compound & symmetry & case & method & electron work function [eV] \\
\hline
(001) Hf1 Pd1 surface & Pmma & - & r²SCAN+rVV10 & 4.06 \\
(210) Au1 Pd1 Ra2 surface & Fm$\bar{3}$m & - & r2SCAN & 2.10 \\
(100) Cr1 Ir1 surface & Pmma & without spin polarization & PBE & 4.91 \\
(110) Ge1 Pt1 Rh1 surface & Pnma & - & r2SCAN & 4.77 \\
(001) Ga2 Zr1 surface & P4/nmm & - & r2SCAN & 4.03 \\
(112) Ga2 Sc1 surface & Imma & - & PBE & 4.00 \\
(114) D023-ZrGa$_{3}$ surface & I4/mmm & - & r2SCAN & 4.17 \\
(11$\bar{2}$0) Ba1 Li1 Rh4 surface & P$\bar{6}$m2 & - & r2SCAN & 2.77 \\